## tetragonal Nb4PdTa5 [P4/mmm]
r²SCAN results
11 component of the elastic stiffness tensor in Voigt notation: 276 GPa
12 component of the elastic stiffness tensor in Voigt notation: 160 GPa
13 component of the elastic stiffness tensor in Voigt notation: 152 GPa
33 component of the elastic stiffness tensor in Voigt notation: 271 GPa
44 component of the elastic stiffness tensor in Voigt notation: 44.8 GPa
66 component of the elastic stiffness tensor in Voigt notation: 55.3 GPa

## monoclinic CrO12P4 [C2/c]
r2SCAN+U results
44 component of the elastic stiffness tensor in Voigt notation: 0.4 GPa
55 component of the elastic stiffness tensor in Voigt notation: 28.0 GPa
66 component of the elastic stiffness tensor in Voigt notation: 33.5 GPa
15 component of the elastic stiffness tensor in Voigt notation: -1.7 GPa
25 component of the elastic stiffness tensor in Voigt notation: 12.3 GPa
35 component of the elastic stiffness tensor in Voigt notation: -9.9 GPa

## TiNbSe [P4/nmm]
r2SCAN+rVV10 results
11 component of the elastic stiffness tensor in Voigt notation: 222 GPa
12 component of the elastic stiffness tensor in Voigt notation: 75.8 GPa
13 component of the elastic stiffness tensor in Voigt notation: 29.6 GPa
33 component of the elastic stiffness tensor in Voigt notation: 62.3 GPa
44 component of the elastic stiffness tensor in Voigt notation: 27.0 GPa
66 component of the elastic stiffness tensor in Voigt notation: 87.7 GPa

## LaMoBO6 [P21]
r²SCAN results
11 component of the elastic stiffness tensor in Voigt notation: 168 GPa
12 component of the elastic stiffness tensor in Voigt notation: 51.2 GPa
13 component of the elastic stiffness tensor in Voigt notation: 77.8 GPa
22 component of the elastic stiffness tensor in Voigt notation: 155 GPa
23 component of the elastic stiffness tensor in Voigt notation: 83.5 GPa
33 component of the elastic stiffness tensor in Voigt notation: 169 GPa

## tetragonal Ge3InLa2Rh4 [P-4m2]
r²SCAN results
11 component of the elastic stiffness tensor in Voigt notation: 172 GPa
12 component of the elastic stiffness tensor in Voigt notation: 109 GPa
13 component of the elastic stiffness tensor in Voigt notation: 116 GPa
33 component of the elastic stiffness tensor in Voigt notation: 171 GPa
44 component of the elastic stiffness tensor in Voigt notation: 45.7 GPa
66 component of the elastic stiffness tensor in Voigt notation: 42.7 GPa

## Ti4CN3 [Pm-3m]
r²SCAN results
11 component of the elastic stiffness tensor in Voigt notation: 603 GPa
12 component of the elastic stiffness tensor in Voigt notation: 134 GPa
44 component of the elastic stiffness tensor in Voigt notation: 196 GPa

## Hf2Pd [I4/mmm]
r²SCAN results
11 component of the elastic stiffness tensor in Voigt notation: 238 GPa
12 component of the elastic stiffness tensor in Voigt notation: 87.9 GPa
13 component of the elastic stiffness tensor in Voigt notation: 122 GPa
33 component of the elastic stiffness tensor in Voigt notation: 161 GPa
44 component of the elastic stiffness tensor in Voigt notation: 73.4 GPa
66 component of the elastic stiffness tensor in Voigt notation: 62.4 GPa

## Na3Mg2SbO6 [C2/m]
r²SCAN results
44 component of the elastic stiffness tensor in Voigt notation: 56.8 GPa
55 component of the elastic stiffness tensor in Voigt notation: 58.4 GPa
66 component of the elastic stiffness tensor in Voigt notation: 91.9 GPa
15 component of the elastic stiffness tensor in Voigt notation: 3.5 GPa
25 component of the elastic stiffness tensor in Voigt notation: -0.7 GPa
35 component of the elastic stiffness tensor in Voigt notation: 1.4 GPa

## orthorhombic Ge6Ti2V [C222]
r²SCAN results
11 component of the elastic stiffness tensor in Voigt notation: 267 GPa
12 component of the elastic stiffness tensor in Voigt notation: 49.8 GPa
13 component of the elastic stiffness tensor in Voigt notation: 56.4 GPa
22 component of the elastic stiffness tensor in Voigt notation: 267 GPa
23 component of the elastic stiffness tensor in Voigt notation: 54.5 GPa
33 component of the elastic stiffness tensor in Voigt notation: 343 GPa

## monoclinic CsF5S [P21/m]
r²SCAN results
11 component of the elastic stiffness tensor in Voigt notation: 13.2 GPa
12 component of the elastic stiffness tensor in Voigt notation: 11.3 GPa
13 component of the elastic stiffness tensor in Voigt notation: 9.2 GPa
22 component of the elastic stiffness tensor in Voigt notation: 19.5 GPa
23 component of the elastic stiffness tensor in Voigt notation: 8.4 GPa
33 component of the elastic stiffness tensor in Voigt notation: 24.4 GPa

## CaYRhPd [P4mm]
r²SCAN results
11 component of the elastic stiffness tensor in Voigt notation: 131 GPa
12 component of the elastic stiffness tensor in Voigt notation: 50.1 GPa
13 component of the elastic stiffness tensor in Voigt notation: 59.1 GPa
33 component of the elastic stiffness tensor in Voigt notation: 108 GPa
44 component of the elastic stiffness tensor in Voigt notation: 30.8 GPa
66 component of the elastic stiffness tensor in Voigt notation: 30.0 GPa

## C7H5CdN3S2 [P21/c]
r2SCAN+rVV10 results
46 component of the elastic stiffness tensor in Voigt notation: 1.0 GPa